Computed values

Within r²SCAN+rVV10, Co(0001) with adsorbed SiH₃ and no other surface species or termination layer (molecularly adsorbed at 1.19 per nm²) is found to have a net Bader charge on the adsorbate of -0.06 e, a work function change on adsorption of -0.39 eV and a magnitude of the adsorbate's Hirshfeld spin moment of 0.06 μB.
a lone rhodium adatom at a B step on Rh(111) whose edge has antimony in every second site was studied in transition-state theory on r²SCAN+rVV10 with PBEsol's prefactor (remark: this method missed its lab check on barriers; the adatom is metastable, as it's lower once it enters or rearranges the surface; the slab's magnetism may be an artefact; the added element's arrangement is assumed), where its rate per path of descending the step by a hop (25 °C) equals 7.4e-06 s⁻¹, its rate per path of descending the step by a hop (100 °C) equals 0.022 s⁻¹, its rate per path of descending the step by a hop (250 °C) equals 190 s⁻¹ and its rate per path of descending the step by a hop (400 °C) equals 29000 s⁻¹.
Within r²SCAN+rVV10, the reaction N2(g) → N2* (addition to dangling bonds; one N atom bonds to each site) at an atom of a step's edge and the lower terrace's nearest (bare Si and bare C) on stepped 4H-SiC(0001̄) surface with bilayer steps, H-terminated except at the reaction site (lateral cell area of 2.62 nm²) (remark: not checked against measurements) is found to have a reaction energy (from the separated reactants to the product) of -0.66 eV.
Within LAK on r²SCAN geometries, an O atom (bonded to 4 Zn; 3.56 Å from the defect) at an O vacancy holding one H (charge +1; as H on metal; the missing O was bonded to 4 Zn; nearest metals Zn at 2.1 Å, Zn at 2.3 Å, Zn at 2.4 Å, Zn at 2.6 Å and Zn at 3.3 Å) in amorphous In-Ga-Zn-O (In:Ga:Zn = 1:1:4) (remark: such values missed their lab check; a learned potential made the glass; includes a lasting rearrangement of the glass) is found to have a quadrupole coupling C_Q of ¹⁷O of -2.03 MHz.
Within scalar-relativistic r²SCAN, the isolated neutral H–Al diatomic system (lowest state found, E_int/Vnn, with Vnn the nuclear repulsion energy) (remark: not checked against measurements) is found to have a screening function (1.2 Å apart) of -0.00609 and a screening function (1.3 Å apart) of -0.0135.
Within transition-state theory on RPBE with r²SCAN+rVV10's prefactor, a lone Cu adatom on the Ru-alloyed W(110) surface, with Ru in 25% of top-layer sites (remark: not checked against measurements; the added element's arrangement is assumed) is found to have a rate per path of hopping in the easiest direction (25 °C) of 5.4e+07 s⁻¹, a rate per path of hopping in the easiest direction (100 °C) of 4.2e+08 s⁻¹, a rate per path of hopping in the easiest direction (250 °C) of 4.3e+09 s⁻¹ and a rate per path of hopping in the easiest direction (400 °C) of 1.6e+10 s⁻¹.
Within r²SCAN on HSE06 geometries, Fᵢ in indium gallium zinc oxide (InGaZnO₄) [P2/m, monoclinic] (Ga and Zn ordered in rows, charge 0, spin 1/2, about Cs symmetry, nucleus: In with 6 O at 2.16 to 2.25 Å, 5.15 Å from the atom with the most spin) (remark: the isotropic part lacks core polarization) is found to have an isotropic ¹¹⁵In hyperfine coupling a of -8.87 MHz and an axial ¹¹⁵In hyperfine coupling b (A∥ = a + 2b) of 0.13 MHz.
The reaction H2O(g) → OH* + H* (dissociative adsorption) at the two atoms of one dimer (bare Ge and bare Ge) on otherwise H-covered Ge(001) with a (2×1) reconstruction (lateral cell area of 2.56 nm²) was studied in RPBE//r²SCAN+rVV10 (remark: not checked against measurements), where its adsorption energy before reaction (negative if bound) equals -0.21 eV and its reaction energy (from the separated reactants to the product) equals -0.77 eV.
the reaction H2* + Br* → HBr* + H* on Si/Ti-terminated C54-TiSi2(131) (axes a < b < c) was studied in harmonic transition-state theory on rev-vdW-DF2 (remark: this method missed its lab check on barriers; DFT didn't follow the whole path), where its log10 of the forward rate constant in s⁻¹ (200 °C, per site at unit coverages) equals -8.5, its log10 of the forward rate constant in s⁻¹ (300 °C, per site at unit coverages) equals -4.8 and its log10 of the forward rate constant in s⁻¹ (400 °C, per site at unit coverages) equals -2.1.
An N atom (bonded to 2 C and Si) of intact adsorbed SiH3(NiPr2) on amorphous HfO₂ with a surface OH density of 6.7 nm⁻² (coverage 0.84 × 10¹⁴ cm⁻²) was studied in r²SCAN ΔSCF on r²SCAN+rVV10 geometries (remark: its lab check passed, but had no case like this; one small patch, and a learned potential made the glass), where its core-level N 1s binding energy (from the vacuum level of the adsorbate-free surface, calibrated to one measured line) equals 402.97 eV.
the aqueous cleavage of the Si-N bond of SiF-NH at a corner of the cage Si4(NH)6, whose other corners bear H (a cluster model of silicon nitride) by acid hydrolysis with H3O⁺ (extra explicit waters: 3, etchant: 1 M, mechanism: associative) was studied in LC-ωPBE-D3(BJ)/SMD//B3LYP-D4 (remark: this method missed its lab check), where its Gibbs energy of the reactant complex relative to the separated reactants (25 °C) equals -5.7 kJ/mol, its Gibbs energy of the first transition state relative to the separated reactants (Si-O forms, 25 °C) equals 12.4 kJ/mol, its Gibbs energy of the intermediate relative to the separated reactants (adduct, 25 °C) equals -24.5 kJ/mol, its Gibbs energy of the second transition state relative to the separated reactants (Si-N breaks and 3 H transfers, 25 °C) equals -18.8 kJ/mol and its Gibbs energy of the product complex relative to the separated reactants (25 °C) equals -124.1 kJ/mol.
Within transition-state theory on r²SCAN+rVV10, tetrakis(tert-butoxo)hafnium adsorbed on a full inhibitor layer of butanethiol (bound by BuSH → C4H9S* + ½ H2; 5.7 per nm²) on clean Ru(0001) (slab cell with a surface area of 1.57 nm²) (remark: not checked against measurements; with estimated vibrations) is found to have a log10 of the rate constant of molecular desorption in s⁻¹ (150 °C) of 12.8.
an O vacancy in amorphous In-Ga-Zn oxide (In:Ga:Zn = 4:2:3) (168-atom sample no. 4) was studied in r²SCAN + transition-state theory (remark: a learned potential made the glass; not checked against measurements), where its activation energy of the defect's diffusivity (charge +2, 100 to 400 °C) equals 1.23 eV and its log10 of the diffusivity's Arrhenius prefactor in cm²/s (charge +2, 100 to 400 °C) equals -1.8.
the gas-phase reaction ZnCl(dmae) → ZnCl + dmae (dmae: 2-dimethylaminoethoxo) was studied in ωB97M(2)//PBE0-D3(BJ) (remark: not checked against measurements), where its bond dissociation enthalpy at 298 K equals 425.0 kJ/mol.
Within PBEsol ΔSCF on r²SCAN+rVV10 geometries, a C atom (in C5H9N2, which has no bond to the surface; bonded to 3 H and N; one of 2 alike) of reacted 1,3-dimethylimidazol-2-ylidene (turned into C5H9N2 (with H from the slab, with no bond to the surface)) on Si0.5Ge0.5(100)-(2×1), with one H on each dimer atom (coverage 0.82 per nm²) (remark: not checked against measurements; one random arrangement of the alloy; other products may be lower) is found to have a core-level C 1s binding-energy shift (relative to C bonded to 3 H and N in gaseous IMe) of -0.76 eV.
Within harmonic transition-state theory on RPBE//rev-vdW-DF2, the reaction Ir(cod)* + O* → Ir(cyclo[CCH2CH2CHCHCH2CH2CH])* + OH* on Ir(111) (cod: 1,5-cyclooctadiene) is found to have a log10 of the forward rate constant in s⁻¹ (200 °C, per site at unit coverages) of -0.9, a log10 of the forward rate constant in s⁻¹ (300 °C, per site at unit coverages) of 1.5, a log10 of the forward rate constant in s⁻¹ (400 °C, per site at unit coverages) of 3.3 and a log10 of the backward rate constant in s⁻¹ (300 °C, per site at unit coverages) of 6.6.
A C atom (bonded to 3 H and Si; C-Si 1.84 Å) of intact adsorbed SiMe2(NMe2)2 on dried amorphous SiO2, with strained, exposed Si and 1.4 free OH per nm² (coverage 0.69 per nm²) was studied in r²SCAN ΔSCF on r²SCAN+rVV10 geometries (remark: not checked against measurements; one small patch, and a learned potential made the glass; the surface is metastable, as it has a lower form), where its core-level C 1s binding-energy shift (relative to C bonded to 3 H and Si in gaseous SiMe2(NMe2)2) equals 0.67 eV, its initial-state part of the C 1s shift (relative to C bonded to 3 H and Si in gaseous SiMe2(NMe2)2) equals 1.50 eV and its final-state (screening) part of the C 1s shift (relative to C bonded to 3 H and Si in gaseous SiMe2(NMe2)2) equals -0.83 eV.
Zr_Y in cubic Y₂O₃ (ground-state structure at each charge state q) was studied in r²SCAN (remark: not checked against measurements), where its lowest principal value of the elastic dipole (positive if it expands the crystal) (charge -1, Fermi level at the valence band top) equals -3.8 eV, its middle principal value of the elastic dipole (positive if it expands the crystal) (charge -1, Fermi level at the valence band top) equals 0.4 eV and its highest principal value of the elastic dipole (positive if it expands the crystal) (charge -1, Fermi level at the valence band top) equals 2.6 eV.
Within transition-state theory on optB88-vdW//r²SCAN+rVV10, HfCl4 adsorbed on a full inhibitor layer of (dimethylamino)trimethylsilane (bound by SiMe3(NMe2) + H* → SiC3H9* + C2H7N; 2.5 per nm²) on a-Si₂N₂O (NH₂: 1.7 nm⁻², OH: 3.4 nm⁻², NH: 3.4 nm⁻²) (surface cell area 1.18 nm², p = 10 Pa) (remark: not checked against measurements; one patch of a glass that a learned potential made; the slab has a lower form; with estimated vibrations) is found to have a log10 of the equilibrium fractional coverage by the intact molecule, ignoring reactions (250 °C) of -9.4.
the N-for-O substitution in amorphous Ga-Zn oxide with 2 Ga to every 1 Zn (O site originally coordinated by three Ga atoms at 1.85, 1.90 and 1.90 Å) was studied in DD-PBE0 (remark: a learned potential made the glass; not checked against measurements, and a related check on crystals missed; a single hole may be bound too weakly; one site in one model), where its effective correlation energy U equals -0.43 eV.
Within PBEsol ΔSCF on r²SCAN geometries, an Al atom (bonded to 4 O at 1.85 to 1.99 Å; 1.6 Å from the defect's centre; 3.1 Å into the amorphous Al2O3 from the electrode's outer plane) at an O vacancy (2.0 Å into the amorphous Al2O3 from the electrode's outer plane) in a stack of amorphous Al₂O₃ film with TaN(001) top and bottom electrodes and 4.8 × 10¹⁴ cm⁻² of extra oxygen (remark: atoms' shifts narrowly missed their lab check; one small model of the interface; the stack has a lower, rebuilt form; a lower structure may be missing; the oxide's binding energies are probably too high) is found to have a core-level Al 2p binding energy (from the Fermi level, calibrated to one measured line) of 74.10 eV.
atomic Cl adsorbed on a free monolayer of MoSe2 (coverage 0.66 per nm²) was studied in r²SCAN+rVV10 (remark: not checked against measurements), where its adsorption energy (negative if bound) equals -1.01 eV and its adsorption energy (against half a free Cl2 molecule) equals 0.30 eV.
Si_Mo in molybdenum silicide (Mo₅Si₃) [I4/mcm, tetragonal] (Wyckoff position of multiplicity 16, site symmetry m..) was studied in r²SCAN + dilute-defect thermodynamics with r²SCAN vibrations (remark: not checked against measurements), where its log10 of the equilibrium concentration per lattice site at 400 °C (stoichiometric crystal) equals -15.7, its log10 of the equilibrium concentration per lattice site at 400 °C (0.2 at.% excess Mo) equals -22.0 and its log10 of the equilibrium concentration per lattice site at 400 °C (0.2 at.% excess Si) equals -8.5.
Within r²SCAN, Ce-doped polar orthorhombic HfO₂ (Pca2₁) with Ce on 6.25% of cation sites (film orientation (111), biaxial strain 0%, one Hf₃₀Ce₂O₆₄ SQS, switching path: uniform, polar ↔ spacer layer swap) (remark: not checked against measurements; another path to the same state is lower) is found to have a switching barrier of 61.4 meV per formula unit.
gaseous Cu(PMe3) (name: (trimethylphosphine)copper) was studied in binary-encounter-Bethe (BEB) theory on Hartree-Fock orbitals with an ωB97M-V threshold (remark: not checked against measurements; Hartree-Fock's electronic state may differ from DFT's), where its peak total electron-impact ionization cross section equals 15.2 Å² and its electron energy at the peak of the ionization cross section equals 74 eV.
Within r²SCAN + T-matrix and Boltzmann transport, Zr_Ga in gallium arsenide (GaAs) ([defect] = 1×10²⁰ cm⁻³, q = +1, ignoring scattering from mobile carriers) (remark: this method missed its lab check on dopants that give free carriers; the defect's scattering is probably a little low) is found to have a lattice thermal conductivity at 300 K (free paths limited by boundaries to 20 nm) of 5.50 W/(m K), a lattice thermal conductivity at 300 K (free paths limited by boundaries to 100 nm) of 10.5 W/(m K) and a lattice thermal conductivity at 300 K (free paths limited by boundaries to 1000 nm) of 17.2 W/(m K).
Within r²SCAN+rVV10, the 6-cation-layer free-standing (101̄0) slab of hexagonal wurtzite ZnO (P63mc) (bare 2×1 slab) (remark: this method missed its lab check) is found to have a change from the bulk in the spacing between cation layers 1 and 2 (counted from the surface, mean of both faces) of -3.4 %, a change from the bulk in the spacing between cation layers 2 and 3 (counted from the surface, mean of both faces) of -0.5 % and a change from the bulk in the spacing between cation layers 3 and 4 (counted from the surface, mean of both faces) of -0.2 %.
Within HSE06 + Boltzmann transport with a constant relaxation time, the Hf-Ga compound Hf₂Ga [I4/mcm, tetragonal] (DFT-r2SCAN optimised crystal structure) (remark: the same calculation in r2SCAN missed its lab check on Hall coefficients for a constant mean free path) is found to have an ordinary weak-field Hall coefficient at 295 K (negative if electron-like) (field along a) of 1.15 ×10⁻¹⁰ m³/C, an ordinary weak-field Hall coefficient at 295 K (negative if electron-like) (field along c) of 7.24 ×10⁻¹⁰ m³/C and an ordinary weak-field Hall coefficient at 295 K (negative if electron-like) (averaged over directions) of 3.18 ×10⁻¹⁰ m³/C.
Within RPBE//PBE0-D3(BJ), the gas-phase reaction CH3CH2NHCH3 → CH3NH2 + C2H4 (remark: not checked against measurements) is found to have a reaction enthalpy at 298 K of 55.5 kJ/mol.
Te-doped 3C-SiC (F-43m, 7.6×10²⁰ cm⁻³, 1.56% of C sites substituted) (neutral dopants on a regular lattice, r2SCAN cell of the dopant-free crystal, SOC off) was studied in r²SCAN (remark: not checked against measurements), where its number of free electrons per dopant equals 2.
an isolated pair of neutral As and Tc atoms (lowest electronic state found, head-on collision, by centre-of-mass energy) was studied in scalar-relativistic r²SCAN (remark: not checked against measurements), where its distance of closest approach (at 300 eV) equals 0.862 Å, its distance of closest approach (at 1000 eV) equals 0.623 Å and its distance of closest approach (at 3000 eV) equals 0.4499 Å.
The reaction B-N + HF → B-F + H-N of one molecule with one B-N bond in amorphous SiBCN with 8% H (modelled as Si28B24N54C8H10) (at one 1.46 Å bond picked as typical, with the attacked B bonded to 3 N, and the leaving N to 1 B and 2 Si at angles of 81° and 83° to the bond) was studied in r²SCAN on r²SCAN+rVV10 geometries (remark: not checked against measurements; the glass is a bond-switching model; this glass's gap and easiest reactions may be those of defects), where its energy of the molecule beside the bond before it reacts (relative to the free gas and the empty glass) equals 0.95 eV.